Computed values

CuFe2S3 [Pnma, no. 62], (010) surface, 9.6 Å slab / DFT-LDA (remark: doubtful: it includes the strain energy of another functional's geometry) / surface formation energy: 1.04 J/m²
Fe2PtAu [P4/mmm], (110) surface, 7.6 Å film / EAM (force field) / surface formation energy: 1.99 J/m²
In4GaAs2Sb3 [Imm2, no. 44], (100) surface, 6.7 Å slab / r²SCAN / surface formation energy: 0.49 J/m²
NiAs-type scandium monotelluride, (11-20) surface, 10.1 Å slab / r2SCAN+SOC (remark: doubtful: it includes the strain energy of another functional's geometry) / surface formation energy: 0.76 J/m²
RbCrI3 [C2/m], (100) surface, 20.4 Å film / PET-OMat-S (machine-learned potential) / surface formation energy: 0.05 J/m²
Ca4O3F2 [C2/m, no. 12], (110) surface, 12.6 Å slab / SevenNet-0+D3(BJ) (machine-learned potential) / surface formation energy: 1.60 J/m²
Ag4CuZn5 [P4/mmm], (110) surface, 4.2 Å film / GGA-PBEsol / surface formation energy: 1.10 J/m²
CuIn3 [P21/m, no. 11], (110) surface, 7.1 Å slab / r2SCAN+D4 / surface formation energy: 0.68 J/m²
SrGaP [Pnma, no. 62], (100) surface, 10.8 Å slab / SevenNet-l3i5 (machine-learned potential) / surface formation energy: 0.75 J/m²
BaScZn2 [P4/mmm, no. 123], (110) surface, 5.0 Å slab / GGA-PBEsol / surface formation energy: 0.76 J/m²
CdHg2Te3 [I-4m2, no. 119], (100) surface, 6.9 Å slab / r²SCAN / surface formation energy: 0.20 J/m²
MgYbGa4 [P-6m2, no. 187], (11-20) surface, 8.7 Å slab / GGA-PBEsol / surface formation energy: 1.08 J/m²
Zr2VN2 [C2/m, no. 12], (110) surface, 8.2 Å slab / BEEF-vdW (remark: doubtful: it includes the strain energy of another functional's geometry) / surface formation energy: 2.58 J/m²
YMoN3 [C2/c, no. 15], (001) surface, 11.5 Å slab / HSE (remark: doubtful: it includes the strain energy of another functional's geometry) / surface formation energy: 1.51 J/m²
Ag2CuAl2 [R3m, no. 160], (11-20) surface, 5.7 Å slab / HSE (remark: doubtful: it includes the strain energy of another functional's geometry) / surface formation energy: 0.95 J/m²
Sr2Zn2GeSn [P-6m2, no. 187], (11-20) surface, 8.9 Å slab / DFT-LDA (remark: doubtful: it includes the strain energy of another functional's geometry) / surface formation energy: 0.93 J/m²
LaYCu2 [Fm-3m, no. 225], (110) surface, 5.0 Å slab / HSE (remark: doubtful: it includes the strain energy of another functional's geometry) / surface formation energy: 0.89 J/m²
TaMoAs2 [P-3m1, no. 164], (10-10) surface, 5.7 Å slab / r²SCAN / surface formation energy: 1.19 J/m²
CrAsTe [Pca21, no. 29], (100) surface, 12.6 Å slab / TPSS (remark: doubtful: it includes the strain energy of another functional's geometry) / surface formation energy: 0.70 J/m²
Pb2CdSe3 [P-3m1], (10-10) surface, 7.3 Å film / r2SCAN+rVV10+SOC (remark: doubtful: it includes the strain energy of another functional's geometry) / surface formation energy: 0.51 J/m²
Cs2PbF6 [P-3m1, no. 164], (11-20) surface, 6.4 Å slab / GGA-PBEsol / surface formation energy: 0.23 J/m²
HgGaSbTe [R3m], (11-20) surface, 6.6 Å film / N12-SX (remark: doubtful: it includes the strain energy of another functional's geometry) / surface formation energy: 0.28 J/m²
Ru2PtNi [R3m], (11-20) surface, 4.0 Å film / GGA-PBEsol / surface formation energy: 2.79 J/m²
Ir2Co [C2/m, no. 12], (100) surface, 9.3 Å slab / HSE (remark: doubtful: it includes the strain energy of another functional's geometry) / surface formation energy: 2.86 J/m²